DFT results

rhombohedral AgPa<sub>3</sub>N<sub>4</sub>S<sub>2</sub> in R3m
functional: DFT (r2SCAN)
shear modulus: 22 GPa
Young's modulus: 63 GPa

rhombohedral CdSc<sub>8</sub>Hf<sub>3</sub>Zr<sub>4</sub>N<sub>16</sub> in R3m
functional: DFT (r2SCAN)
shear modulus: 167 GPa
Young's modulus: 403 GPa

orthorhombic Cu<sub>2</sub>AuTaTe<sub>4</sub> in Pma2
functional: r2SCAN+rVV10
shear modulus: 22 GPa
Young's modulus: 56 GPa

Mg3H4O in Cmcm
functional: r2SCAN+rVV10
shear modulus: 34 GPa
Young's modulus: 86 GPa

rhombohedral ScInSe<sub>2</sub> in R-3m
functional: DFT (r2SCAN)
shear modulus: 27 GPa
Young's modulus: 67 GPa

orthorhombic ordered W<sub>0.8125</sub>Mo<sub>0.1875</sub> in Amm2
functional: DFT (r2SCAN)
shear modulus: 156 GPa
Young's modulus: 400 GPa

CrF2 in P42/mnm
functional: r2SCAN+U
shear modulus: 14 GPa
Young's modulus: 38 GPa

tetragonal Ti<sub>4</sub>NbCN<sub>4</sub> in I4/mmm
functional: DFT (r2SCAN)
shear modulus: 200 GPa
Young's modulus: 490 GPa

cubic praseodymium stannate in Fd-3m
functional: r2SCAN+rVV10
shear modulus: 93 GPa
Young's modulus: 239 GPa

orthorhombic Ir<sub>2</sub>GaGe in Pmn2<sub>1</sub>
functional: r2SCAN+rVV10
shear modulus: 55 GPa
Young's modulus: 149 GPa

NiSi3P4 in Cm
functional: DFT (r2SCAN)
shear modulus: 68 GPa
Young's modulus: 167 GPa

tetragonal LiGe in P4/mmm
functional: DFT (r2SCAN)
shear modulus: 38 GPa
Young's modulus: 93 GPa

RuInGa2 in Pmn21
functional: r2SCAN+rVV10
shear modulus: 65 GPa
Young's modulus: 165 GPa

InMoO3 in R3c
functional: r2SCAN+U
shear modulus: 69 GPa

ZnSe in Fm-3m
functional: DFT (r2SCAN)
shear modulus: 41 GPa
Young's modulus: 105 GPa
experimental value: ZnSe (F-43m): shear modulus = 29.1 GPa, Young's modulus = 66 GPa (single crystal)

tetragonal Mg<sub>2</sub>RhIrIn<sub>2</sub> in P4<sub>2</sub>/nnm
functional: DFT (LDA)
shear modulus: 57 GPa
Young's modulus: 147 GPa

tetragonal ordered Zr<sub>0.5</sub>Ti<sub>0.5</sub>Ir<sub>2</sub>Zn in P4/mmm
functional: DFT (r2SCAN)
shear modulus: 104 GPa
Young's modulus: 271 GPa

triclinic Ti<sub>3</sub>Ta<sub>3</sub>N<sub>7</sub> in P1
functional: DFT (PBEsol)
shear modulus: 182 GPa
Young's modulus: 451 GPa

orthorhombic CsAcSiO<sub>4</sub> in P2<sub>1</sub>2<sub>1</sub>2<sub>1</sub>
functional: DFT (r2SCAN)
shear modulus: 30 GPa
Young's modulus: 77 GPa

trigonal Mg<sub>2</sub>TiO<sub>3</sub> in P-3m1
functional: r2SCAN+U
shear modulus: 124 GPa
Young's modulus: 296 GPa

PtSnO3 in R-3
functional: r2SCAN+rVV10
shear modulus: 23 GPa
Young's modulus: 59 GPa

tetragonal Sc<sub>2</sub>CoIn in P4/mmm
functional: DFT (r2SCAN)
shear modulus: 53 GPa
Young's modulus: 131 GPa

orthorhombic WTe<sub>2</sub>O<sub>7</sub> in Pmn2<sub>1</sub>
functional: r2SCAN+D4
shear modulus: 18 GPa
Young's modulus: 44 GPa

triclinic BaSn<sub>2</sub>F<sub>6</sub>·H<sub>2</sub>O in P-1
functional: r2SCAN+rVV10
shear modulus: 11 GPa
Young's modulus: 30 GPa

Lu3Cu3Sb4 in I-43d
functional: r2SCAN+rVV10
shear modulus: 58 GPa
Young's modulus: 144 GPa

triclinic Na<sub>4</sub>WO<sub>5</sub> in P-1
functional: r2SCAN+U
shear modulus: 48 GPa
Young's modulus: 117 GPa

cubic Na<sub>6</sub>Fe<sub>3</sub>(PO<sub>4</sub>)<sub>4</sub> in I-43d
functional: r2SCAN+U
shear modulus: 26 GPa
Young's modulus: 61 GPa

tetragonal Hf<sub>3</sub>Si<sub>2</sub> in P4/mbm
functional: DFT (r2SCAN)
shear modulus: 105 GPa
Young's modulus: 255 GPa

hexagonal TiAl<sub>2</sub>B<sub>6</sub> in P6/mmm
functional: DFT (r2SCAN)
shear modulus: 132 GPa
Young's modulus: 329 GPa

hexagonal CsVW<sub>2</sub>S<sub>6</sub> in P-62m
functional: r2SCAN+rVV10
shear modulus: 25 GPa
Young's modulus: 65 GPa

monoclinic Ca<sub>2</sub>Mg(CO<sub>3</sub>)<sub>3</sub> in Cc
functional: DFT (r2SCAN)
shear modulus: 37 GPa
Young's modulus: 96 GPa

tetragonal HfZnGa<sub>2</sub> in P4/mmm
functional: DFT (PBEsol)
shear modulus: 71 GPa
Young's modulus: 176 GPa